## Er5Rh2O12 (C2/m), (11-2) surface
r²SCAN results
WF: 5.31 eV

## Sc₅Pt₂Sb (I4/mcm), (001) facet
r²SCAN results
WF: 3.94 eV

## Ti₆InBi (Pm3̄), (321) facet
r²SCAN results
WF: 3.62 eV

## TaNiGe (Pnma), (101) facet, nonmagnetic calculation
r²SCAN results
WF: 4.70 eV

## Er6Ni2Sn (Immm), (110) surface, no spin
r²SCAN results
WF: 3.77 eV

## LaPd2O4 (I41/a), (100) surface
r²SCAN results
WF: 5.68 eV

## Ta3S2 (Aem2), (010) surface
r²SCAN results
WF: 4.91 eV

## Zr5CSb3 (P63/mcm), (10-10) surface
r²SCAN results
WF: 4.16 eV

## TaCo₂Al₅ (I4/mmm), (116) facet, nonmagnetic calculation
r²SCAN results
WF: 4.40 eV

## Zr₃Nb₂Ge₃ (P6₃/mcm), (101̄1) facet
r²SCAN results
WF: 3.52 eV

## CaIr2Si2 (I4/mmm), (105) surface
r²SCAN results
WF: 3.51 eV

## Mn₃FeS₆ (R3̄), (112̄6) facet
r²SCAN results
WF: 5.45 eV

## NiGa5 (I4/mcm), (211) surface, no spin
PBEsol results
WF: 4.32 eV

## Sc₃MgAu₄ (R3̄m), (123̄8) facet
r²SCAN results
WF: 3.51 eV

## CoTi3S6 (R-3), (0001) surface
r²SCAN results
WF: 4.50 eV

## Cu3SbSe4 (I-42m), (102) surface
r2SCAN+rVV10 results
WF: 5.28 eV

## FeSn2 (I4/mcm), (101) surface
r²SCAN results
WF: 4.29 eV

## Na₂HgPb (Cmcm), (001) facet
r2SCAN+rVV10 results
WF: 3.39 eV

## EuRhIn₂ (Cmcm), (170) facet
r²SCAN results
WF: 3.25 eV

## WSi (P2₁3), (210) facet
r²SCAN results
WF: 4.71 eV

## Ho₂Pd₆Be (Fm3̄m), (111) facet
r²SCAN results
WF: 4.53 eV

## Mo3Pd2N (P4132), (211) surface
r²SCAN results
WF: 4.24 eV

## ScHfSb (P4/nmm), (001) facet
r2SCAN+rVV10 results
WF: 2.90 eV

## NiIrP (Pnma), (201) surface, no spin
r²SCAN results
WF: 5.08 eV

## Ti₂TaSn (Cmcm), (110) facet
r²SCAN results
WF: 4.11 eV

## MnRu₃ (P6₃/mmc), (101̄0) facet
r²SCAN results
WF: 4.61 eV

## SrPt3O6 (Cmmm), (021) surface
r²SCAN results
WF: 4.80 eV

## MgPd₃Sn (C2/c), (151̄) facet
r²SCAN results
WF: 4.43 eV

## Li5MgIn2 (R-3m), (01-18) surface
r²SCAN results
WF: 3.64 eV

## Magnéli phase V₄O₇, (112) facet
r²SCAN results
WF: 4.93 eV

## ScCuSi (Pnma), (210) facet
r²SCAN results
WF: 4.14 eV

## V₂GaC (P6₃/mmc), (101̄0) facet
r²SCAN results
WF: 4.31 eV